DFT results

Calculations on orthorhombic Nb2TiCN2 (Imm2) with PBE yield an average DOS within approximately ±0.2 eV of the Fermi level of 0.347 states/eV per atom.
With LDA, we obtain for a sheet of Ti2Sn2S7Se (+0.8% uniaxial strain along a shortest lattice vector) an average DOS within approximately ±0.2 eV of the Fermi level of 0.159 states/eV per atom and an in-plane uniaxial stress (+ tensile, − compressive) of 0.501 N/m.
With LAK, we obtain for rhombohedral WTi4C5 (R-3m) an average DOS within approximately ±0.2 eV of the Fermi level of 0.206 states/eV per atom.
With PBE, we obtain for orthorhombic Sn2Au2CoIn (Immm) an average DOS within approximately ±0.2 eV of the Fermi level of 0.807 states/eV per atom, a DOS spin polarization near E_F of -50.02 % and a highest spin moment of any atom of 1.270 Bohr magnetons.
With PBE, we obtain for orthorhombic WMoO5 (Amm2) an average DOS within approximately ±0.2 eV of the Fermi level of 0.317 states/eV per atom.
Calculations on Ag3Cu2NiSn2 (Amm2) with r2SCAN yield an average DOS within approximately ±0.2 eV of the Fermi level of 0.391 states/eV per atom.
With PW91, we obtain for a freestanding sheet of Nb2InScS4Se4 an average DOS within approximately ±0.2 eV of the Fermi level of 0.186 states/eV per atom.
Calculations on hexagonal SnSeTe (P63mc) with vdW-DF-C09 yield an average DOS within approximately ±0.2 eV of the Fermi level of 0.623 states/eV per atom.